Task: estimate the r²SCAN result for tantalum vanadium carbide (TaV5C3) (C2/m, No. 12).
Answer: crystal density 7.52 g cm⁻³, ΔE vs. competing phases 109 meV/atom, E_coh per atom 6.50 eV atom⁻¹ and Fermi-level density of states 0.65 per eV per atom

Task: estimate the r²SCAN result for Li2Sm2Zn15 (R-3m).
Answer: bulk modulus 84 GPa

Q: What does r2SCAN+rVV10 give for HfTeO5 (Cc, No. 9)?
A: The net magnetization is 0.00 Bohr magnetons per atom.

Task: estimate the r2SCAN+U result for strontium nickel iron oxide (Sr16Ni15FeO48) (Cm, No. 8) (remark: the magnetic order is undecided).
Answer: largest site-resolved magnetic moment 1.82 μ_B, magnetization 0.02 T and energy of the lowest non-ferromagnetic order relative to the ferromagnetic state 0.0 meV per magnetic atom

Q: What does r²SCAN give for Ga2MgSiN4 (I-42m, No. 121)?
A: The crystal density is 4.70 g cm⁻³, the ΔE vs. competing phases is 29 meV/atom and the E_coh per atom is 4.88 eV atom⁻¹.

Task: estimate the r2SCAN+rVV10 result for Rh2AgZn3 (Cmmm).
Answer: net magnetization 0.00 Bohr magnetons per atom

Q: What does r2SCAN+rVV10 give for the (011) surface of BaCaTi2O6 (Amm2)?
A: The surface energy σ is 1.37 J m-2.

Q: What does r²SCAN give for scandium gallium antimonide (Sc5Ga2Sb2) (Cmce, No. 64)?
A: The bulk modulus is 77 GPa.

Q: What does r²SCAN give for a (11-23)-oriented surface of gadolinium yttrium oxide (Gd3YO6) (R-3, No. 148)?
A: The surface energy σ is 1.29 J m-2.

Q: What does r²SCAN give for the Ni-Pt compound Ni6Pt5 (P1, No. 1)?
A: The modulus of rigidity (G) is 87 GPa and the Young's modulus (Y) is 229 GPa.

Task: estimate the HSE result for Sc2ZrO5 (Pnma).
Answer: net magnetization 0.00 Bohr magnetons per atom

Q: What does r²SCAN give for Ca3Pd2 (R-3)?
A: The mean atomic volume is 25.9 Å^3/atom.

Task: estimate the r²SCAN result for hafnium indium antimonide (Hf10In3Sb3) (P-62m, No. 189).
Answer: net magnetization 0.00 Bohr magnetons per atom

Q: What does r²SCAN give for samarium gold oxide (Sm3AuO6) (P-1, No. 2) (remark: 4f levels left out)?
A: The computed band gap Eg is 2.25 eV.

Q: What does r²SCAN give for SnNa2TeO6 (11-3) (P21/c, No. 14)?
A: The surface energy σ is 1.43 J m-2.

Task: estimate the r²SCAN result for Nb4FeP (P4/mcc).
Answer: net magnetization 0.21 Bohr magnetons per atom